[transition-state theory on ωB97M-V//r2SCAN+rVV10] a-HfO2 (6.7 OH/nm²), tris(methylcyclopentadienyl)yttrium adsorbed on a full inhibitor layer of aniline (bound by aniline + OH* → C6H6N* + H2O; 4.2 per nm²), 1.19 nm² cell (remark: not checked against measurements; one patch of a glass that a learned potential made; with estimated vibrations): Arrhenius activation energy of molecular desorption (250 °C) = 0.91 eV, log10 of the rate constant of molecular desorption in s⁻¹ (150 °C) = 7.4, log10 of the rate constant of molecular desorption in s⁻¹ (250 °C) = 9.5, log10 of the rate constant of molecular desorption in s⁻¹ (350 °C) = 10.9